Calculated properties

Compound & Symmetry & System & Method & Conduction-band effective mass [m₀] \\
\hline
CoSr2I6 & C2/m & - & r²SCAN & 4.23 \\
Hg$_2$CdSTe$_2$ & P3m1 & - & rMGGAC & 0.09 \\
Rb$_2$Mg$_2$AsBi & P4mm & - & GGA-PBEsol & 0.08 \\
CsZnCdBO3Cl2 & R3 & - & r²SCAN+D3(BJ) & 0.54 \\
HfNF & R$\bar{3}$m & - & LDA (VWN) & 1.01 \\
YLiTe$_2$ & P$\bar{3}$m1 & - & r²SCAN & 0.50 \\
bismuth aluminum selenide (Bi$_3$AlSe$_6$) & R3m & - & HSE06+D3(BJ) & 0.21 \\
SnSrBr$_6$ & Fm$\bar{3}$m & - & GLLB-SC & 0.42 \\
Na2HOBr & P21/m & - & r²SCAN & 0.38 \\
HfZr2SiO8 & P-42m & - & HSE & 2.18 \\
LiKS & P4/nmm & in the unit cell of RbLiS & WC & 0.34 \\
Na2Li2ZrO4 & C2/m & - & LDA & 0.62 \\
Rb2ZnH4 & I4/mmm & - & TASK & 0.44 \\
PbCa$_2$S$_3$ & P$\bar{3}$m1 & - & GGA-PBEsol & 0.32 \\
AlCaGeH & P3m1 & - & r²SCAN & 0.29 \\
Cd$_4$Br$_3$Cl$_5$ & Pm & - & rVV10 & 0.30 \\
Sc2SiGeSe6 & R3 & - & r²SCAN+D3(BJ) & 0.91 \\
VTaCu$_6$Te$_8$ & P$\bar{4}$m2 & - & r²SCAN & 1.26 \\
MgCN2 & R-3m & - & r²SCAN & 0.94 \\
NaBiS2 & R3m & - & r²SCAN & 0.25 \\
Sc$_2$ZnSeS$_3$ & Cm & - & r²SCAN+D3(BJ)-ATM & 1.63 \\
Ba$_4$N$_2$FI & R$\bar{3}$m & - & LDA & 0.59 \\
Bi4Se4Br3Cl & Cm & - & LDA & 0.39 \\
Li$_4$NBr & R$\bar{3}$m & - & LAK & 0.43 \\